Simulation summary

| formula | case | functional | remark | result |
|---|---|---|---|---|
| methylated amorphous SiO2 (a model of SiOCH), with 2.8 Si-CH3 and 1.4 OH per nm², carrying the product of Ru(chd)(CO)3 → Ru(chd)(CO)2* + CO | reaction Ru(chd)(CO)2* + H2 → Ru(chd)(CO)(H2)* + CO, lateral cell area 1.45 nm², under 10 Pa of gas | transition-state theory on HSE06-D3(BJ)//r2SCAN+rVV10 | not checked against measurements; an approximate top, which may be no true saddle; an unconfirmed saddle; one patch of a glass that a learned potential made; the slab may have a lower form; with estimated vibrations | log₁₀ of the net reaction rate per surface site (s⁻¹) at 150 °C, side reactions ignored -13.9; log₁₀ of the net reaction rate per surface site (s⁻¹) at 250 °C, side reactions ignored -10.8; log₁₀ of the net reaction rate per surface site (s⁻¹) at 350 °C, side reactions ignored -8.6; log₁₀ of the net reaction rate per surface site (s⁻¹) at 450 °C, side reactions ignored -7.0 |
| amorphous Si3N4 with 4.3 NH2 and 4.3 NH per nm² | reaction N-H* + Mo(MeCp)(CO)2(NO) → N-Mo(CO)2(NO)* + MeCpH (Mo(MeCp)(CO)2(NO) = dicarbonyl(methylcyclopentadienyl)(nitrosyl)molybdenum), 1.16 nm² cell, gas at 10 Pa | transition-state theory on optB88-vdW//r2SCAN+rVV10 | r2SCAN+rVV10 missed its lab check on sticking probabilities; its edge-sharing tetrahedra may be unusually reactive; one patch of a glass that a learned potential made; the slab has a lower form; with estimated vibrations | log₁₀ of the net reaction rate per surface site (s⁻¹) at 150 °C, side reactions ignored -7.1; log₁₀ of the net reaction rate per surface site (s⁻¹) at 250 °C, side reactions ignored -6.2; log₁₀ of the net reaction rate per surface site (s⁻¹) at 350 °C, side reactions ignored -5.5; log₁₀ of the net reaction rate per surface site (s⁻¹) at 450 °C, side reactions ignored -5.1 |
| amorphous HfO2 with 6.7 OH per nm² | reaction O-H* + Hf(NMe2)4 → O-Hf(NMe2)3* + HNMe2 (Hf(NMe2)4 = tetrakis(dimethylamido)hafnium) at a full inhibitor layer of methoxytrimethylsilane (bound by SiMe3(OMe) + H* → SiC3H9* + CH4O; 2.5 per nm²), 1.19 nm² cell, gas at 10 Pa | transition-state theory on HSE06-D3(BJ)//r2SCAN+rVV10 | not checked against measurements; a surface atom is drawn up, over an unknown barrier; one patch of a glass that a learned potential made; the top may be a constrained point on the way into the layer; with estimated vibrations | log₁₀ of the net reaction rate per surface site (s⁻¹) at 150 °C, side reactions ignored -13.7; log₁₀ of the net reaction rate per surface site (s⁻¹) at 250 °C, side reactions ignored -12.1; log₁₀ of the net reaction rate per surface site (s⁻¹) at 350 °C, side reactions ignored -11.0 |
| clean Cu(111) | reaction Hf(NO3)4 → HfN4O12* (with its ring open) at a full inhibitor layer of acetic acid (bound by AcOH → C2H3O2* + ½ H2; 6.7 per nm²), less one molecule per cell,, lateral cell area 1.48 nm², under 10 Pa of gas | transition-state theory on optB88-vdW//r2SCAN+rVV10 | not checked against measurements; the inhibitors move aside, over an unknown barrier; the top may be a constrained point on the way into the layer; with estimated vibrations | log₁₀ of the net reaction rate per surface site (s⁻¹) at 150 °C, side reactions ignored 3.1; log₁₀ of the net reaction rate per surface site (s⁻¹) at 250 °C, side reactions ignored 2.1; log₁₀ of the net reaction rate per surface site (s⁻¹) at 350 °C, side reactions ignored -0.2 |
| clean Ru(0001) | reaction [C5H14NSi]* + HfCp(OMe)3 → OMe* + [C5H14NSi]Hf(C5H5)(OMe)2* (HfCp(OMe)3 = (cyclopentadienyl)trimethoxohafnium) at a full inhibitor layer of (dimethylamino)trimethylsilane (bound by SiMe3(NMe2) → SiC5H14N* + ½ H2; 1.9 per nm²), lateral cell area 1.57 nm², under 10 Pa of gas | transition-state theory on optB88-vdW//r2SCAN+rVV10 | not checked against measurements; an unconfirmed saddle; the product can fall back, so it assumes a further step that takes 1 s; with estimated vibrations | log₁₀ of the net reaction rate per surface site (s⁻¹) at 150 °C, side reactions ignored -25.0; log₁₀ of the net reaction rate per surface site (s⁻¹) at 250 °C, side reactions ignored -24.0; log₁₀ of the net reaction rate per surface site (s⁻¹) at 350 °C, side reactions ignored -23.3 |
| clean Mo(110) | reaction [C4H7O]* + HfCl4 → Cl* + [C4H7O]HfCl3* at a full inhibitor layer of butanal (bound by butanal → C4H7O* + ½ H2; 5.9 per nm²), lateral cell area 1.54 nm², under 10 Pa of gas | transition-state theory on rev-vdW-DF2//r2SCAN+rVV10 | not checked against measurements; a higher saddle may lie on the way; an unconfirmed saddle; the product can fall back, so it assumes a further step that takes 1 s; with estimated vibrations | log₁₀ of the net reaction rate per surface site (s⁻¹) at 150 °C, side reactions ignored -19.8; log₁₀ of the net reaction rate per surface site (s⁻¹) at 250 °C, side reactions ignored -18.4; log₁₀ of the net reaction rate per surface site (s⁻¹) at 350 °C, side reactions ignored -17.6 |
| clean W(110) | reaction Mo(CO)6 → Mo(CO)5* + CO* at a full inhibitor layer of benzaldehyde (bound by benzaldehyde → C7H5O* + ½ H2; 2.0 per nm²), less one molecule per cell,, lateral cell area 1.48 nm², under 10 Pa of gas | transition-state theory on r2SCAN+rVV10 | not checked against measurements; from a constrained structure, not a true saddle; with estimated vibrations | log₁₀ of the net reaction rate per surface site (s⁻¹) at 150 °C, side reactions ignored 4.2; log₁₀ of the net reaction rate per surface site (s⁻¹) at 250 °C, side reactions ignored 4.2; log₁₀ of the net reaction rate per surface site (s⁻¹) at 350 °C, side reactions ignored 4.1 |
| a-Al₂O₃ (7.2 OH/nm²) | reaction O-H* + Mo(NtBu)2(NMe2)2 → O-Mo(NtBu)2(NMe2)* + HNMe2 (Mo(NtBu)2(NMe2)2 = bis(tert-butylimido)bis(dimethylamido)molybdenum) at a full inhibitor layer of butylphosphonic acid (bound by BuPO3H2 + OH* → PC4H10O3* + H2O; 5.4 per nm²), less one molecule per cell,, lateral cell area 1.11 nm², under 10 Pa of gas | transition-state theory on r2SCAN+rVV10 | not checked against measurements; crowded by its periodic images; from a constrained structure, not a true saddle; one patch of a glass that a learned potential made; the final products' energy is unknown; the reference layer relaxed to a lower form; the slab has a lower form; with estimated vibrations | log₁₀ of the net reaction rate per surface site (s⁻¹) at 150 °C, side reactions ignored -95.4; log₁₀ of the net reaction rate per surface site (s⁻¹) at 250 °C, side reactions ignored -78.3; log₁₀ of the net reaction rate per surface site (s⁻¹) at 350 °C, side reactions ignored -66.6 |
| clean C54-TiSi₂(001) surface | reaction [C4H9S]* + MoCl5 → Cl* + [C4H9S]MoCl4 at a full inhibitor layer of butanethiol (bound by BuSH → C4H9S* + H*; 5.1 per nm²), lateral cell area 1.57 nm², under 10 Pa of gas | transition-state theory on r2SCAN+rVV10 | not checked against measurements; each molecule is taken to wait as the bound ion; from a constrained structure, not a true saddle; other bonds change too; the adsorbed precursor is ionized, so this holds only at about one per cell; the slab has a lower form; with estimated vibrations | log₁₀ of the net reaction rate per surface site (s⁻¹) at 250 °C, side reactions ignored -1.3; log₁₀ of the net reaction rate per surface site (s⁻¹) at 400 °C, side reactions ignored -0.3; log₁₀ of the net reaction rate per surface site (s⁻¹) at 550 °C, side reactions ignored -0.7 |